First-principles data

When Be$_{Si}$ in reidite (ZrSiO$_4$) in I4$_1$/a (site fraction 1/4) is calculated with HSE, the calculated widest DOS gap near the Fermi level E$_F$ is 3.603 eV, the calculated gap between the highest occupied and lowest unoccupied levels is 1.609 eV, the total spin magnetic moment of the cell is 2 μB and the largest atomic spin magnetic moment is 0.677 μB. In the lab, undoped ZrSiO4 (amorphous) shows a band gap of 6.0 eV.
We ran PET-OMAD-S (machine-learned potential) on V$_{Sb}$[0] in Sr$_2$Au$_2$Sb in C2/m (30-atom supercell, elemental reference states) and found that its formation energy E$_f$ is 2.2 eV.
We ran r²SCAN on V$_{La}$[0] (9-fold site) in La$_8$Ge$_5$Sb in I-4 (calculated in a cell of 28 atoms) and found that its mean outward NN displacement Δr around the defect is -0.003 Å and its maximum host-atom displacement is 0.426 Å.
We ran GGA-PBEsol on the (100) surface of IrRhCo2 in I-4m2 (3.6 Å film) and found that its D(E) averaged from about 0.2 eV below to about 0.2 eV above E$_F$ is 1.642 states/eV per atom, its degree of spin polarisation around E$_F$ is -30.84 % and its largest atomic spin magnetic moment is 1.919 μB.
When Y$_2$ZrP$_3$ (100) in I4/mmm (thickness t = 5.8 Å) is calculated with r²SCAN, the D(E) averaged from about 0.2 eV below to about 0.2 eV above E$_F$ is 0.433 states/eV per atom.
We ran GGA-PBEsol on Ga$_{P}$[0] in Ga$_4$N$_2$PSb in Pmm2 (calculated in a cell of 32 atoms) and found that its D(E) averaged from about 0.4 eV below to about 0.4 eV above E$_F$ is 0.171 states/eV per atom.
When Ba$_2$Sr$_6$Ca (100) in C2/m (thickness t = 6.2 Å) is calculated with HSE (remark: doubtful), the D(E) averaged from about 0.2 eV below to about 0.2 eV above E$_F$ is 1.637 states/eV per atom.
We ran revM11 on Ge$_{Sn}$ in SnPt$_2$S$_4$Se$_2$ in P3m1 (site fraction 1/4) and found that its calculated widest DOS gap near the Fermi level E$_F$ is 4.876 eV and its calculated gap between the highest occupied and lowest unoccupied levels is 4.876 eV.
We ran HISS on Hf$_2$Si in I4/mcm and found that its calculated energy band gap is 0.0 eV.
We ran HSE on Ga$_{Si}$ in SrRhGeSi$_2$ in I4mm (site fraction 1/10) and found that its D(E) averaged from about 0.4 eV below to about 0.4 eV above E$_F$ is 0.301 states/eV per atom.
When O substituting for N (site 3 of 4) in Ti2W5C3N4 in P3m1 (25% O) is calculated with PBEsol+DMFT, the largest paramagnetic-state d-shell local moment at long times is 0.109 μB and the largest equal-time local magnetic moment of any d shell is 1.528 μB.
We ran r²SCAN on Cd$_{Si}$ in ilmenite-type ZnSiO$_3$ in R-3 (site fraction 1/14) and found that its a is 4.800 Å, its c-axis length is 13.78 Å, its mean distance between the dopant and its 6 nearest neighbours is 2.114 Å and its relative variation of the volume per atom is 2.260 %.
When a neutral Li interstitial in MgS in F-43m (54-atom cell, Mg-rich) is calculated with MACE-MPA-0 (machine-learned potential), the formation energy E$_f$ is -0.7 eV.
When Pt$_3$Cu$_8$ in C2/m is calculated with HSE (remark: doubtful: the k-mesh, or the interpolation on it, may be too coarse), the D(E) averaged from about 0.4 eV below to about 0.4 eV above E$_F$ is 0.220 states/eV per atom.
When Ba$_2$OsInO$_6$ in Fm-3m is calculated with HSE (remark: not the ground state), the calculated widest DOS gap near the Fermi level E$_F$ is 2.258 eV, the calculated gap between the highest occupied and lowest unoccupied levels is 2.258 eV and the largest atomic spin magnetic moment is 1.663 μB.
We ran HSE on an atomically thin sheet of InGe$_6$Te$_8$ in R-3 (layer count 1) and found that its D(E) averaged from about 0.2 eV below to about 0.2 eV above E$_F$ is 0.457 states/eV per atom.
When Sr$_2$CuSi (11-20) in R3m (thickness t = 4.2 Å) is calculated with MS-B86bl (remark: doubtful: it includes the strain energy of another functional's geometry), the surface energy σ is 0.6 J/m2.
We ran PET-MAD-S 1.6+D3(BJ) (machine-learned potential) on the (10-11) surface of RaSb2O6 in P-31m (11.0 Å film) and found that its surface energy σ is 1.0 J/m2.
When V$_{S}$[0] (site 2 of 5) in HfSn$_3$S$_5$Se$_3$ in Pm (36-atom supercell, elemental reference states) is calculated with PET-OMat-S (machine-learned potential) (remark: doubtful: it includes the strain energy of another functional's geometry), the formation energy E$_f$ is 2.1 eV.
We ran r²SCAN on the (001) surface of VPd in P4/nmm (17.8 Å film) and found that its surface energy σ is 1.8 J/m2.
When C$_{i}$[0] in NiC$_2$N$_2$S$_2$ in C2/m (calculated in a cell of 42 atoms) is calculated with r²SCAN+rVV10, the maximum host-atom displacement is 0.831 Å.
We ran BLYP on Li$_{Sc}$[0] in LiScNiSi in F-43m (32-atom supercell, elemental reference states) (remark: doubtful: it includes the strain energy of another functional's geometry) and found that its formation energy E$_f$ is 1.0 eV.
When K2PtSe2 in C2/m is calculated with GGA-PBEsol (remark: doubtful), the electron band mass is 0.48 m_e.
We ran MACE-MPA-0 (machine-learned potential) on TaTi5WCo5 in Imm2 and found that its formation energy from the elements is -0.3 eV/atom.